the gas-phase dissociation Ti(OMe)3⁺ → Ti(OMe)2⁺ + OCH3 was studied in ωB97M-V//ωB97X-D3(BJ) (remark: not checked against measurements), where its D(0 K) equals 4.12 eV. the gas-phase dissociation AsCl2(NEt2)⁺ → AsCl2⁺ + NEt2 was studied in ωB97M-V//ωB97X-D3(BJ) (remark: not checked against measurements; the ion is at best metastable), where its D(0 K) equals 2.90 eV. Within ωB97M-V//ωB97X-D3(BJ), anion fragmentation (SiOCl(OH)⁻ → SiOCl + OH⁻, gas phase) (remark: not checked against measurements) is found to have a D(0 K) of 4.69 eV. the gas-phase dissociation RuF2(CO)⁺ → RuF(CO)⁺ + F was studied in ωB97M-V//ωB97X-D3(BJ) (remark: not checked against measurements; a ground state's spin is unsure), where its D(0 K) equals 3.56 eV. the gas-phase dissociation InMe(NEt2)⁻ → InMe + NEt2⁻ was studied in ωB97M-V//ωB97X-D3(BJ) (remark: not checked against measurements), where its D(0 K) equals 1.97 eV. Within ωB97M-V//ωB97X-D3(BJ), the gas-phase dissociation SeCl(SMe)⁺ → Se(SMe) + Cl⁺ (remark: not checked against measurements) is found to have a D(0 K) of 6.77 eV. Within ωB97M-V//ωB97X-D3(BJ), the gas-phase dissociation ScCp2⁻ → ScCp + Cp⁻ (remark: not checked against measurements; a ground state's spin is unsure; more diffuse functions might bind the anion more; the ion is at best metastable) is found to have a D(0 K) of 2.63 eV. Within ωB97M-V//ωB97X-D3(BJ), the gas-phase dissociation ZnMe(O2CH)⁻ → ZnMe⁻ + O2CH (remark: not checked against measurements) is found to have a D(0 K) of 3.94 eV. the breakup of the free negative ion RuH2F⁻ into RuHF and H⁻ fragments was studied in ωB97M-V//ωB97X-D3(BJ) (remark: not checked against measurements; a ground state's spin is unsure), where its D(0 K) equals 3.76 eV. loss of CO from gas-phase Mo(CO)(PH3)⁺ to form Mo(PH3)⁺ was studied in ωB97M-V//ωB97X-D3(BJ) (remark: not checked against measurements), where its D(0 K) equals 1.05 eV. Within ωB97M-V//ωB97X-D3(BJ), bond cleavage in isolated MnO(OH)⁻ giving MnO⁻ + OH (remark: not checked against measurements) is found to have a D(0 K) of 4.22 eV. the gas-phase dissociation Mg(iPr)Cl⁻ → MgCl + iPr⁻ was studied in ωB97M-V//ωB97X-D3(BJ) (remark: not checked against measurements), where its D(0 K) equals 3.04 eV.